{"compound": "Cu5Si3", "space_group": "P21/m", "method": "r²SCAN", "E_form [eV per atom]": 0.0}
{"compound": "In4C", "space_group": "P-43m", "method": "r²SCAN", "E_form [eV per atom]": 0.6}
{"compound": "Ruddlesden–Popper Fe2Tb2SrO7", "method": "r2SCAN+U+rVV10", "E_form [eV per atom]": -3.0}
{"compound": "Zn3Sb2", "space_group": "P4_2/nmc", "system": "non-spin-polarized", "lab value": "Zn3Sb2 (phase not stated): formation enthalpy = -30.5 kJ/mol (298 K)", "method": "r2SCAN+rVV10", "E_form [eV per atom]": 0.0}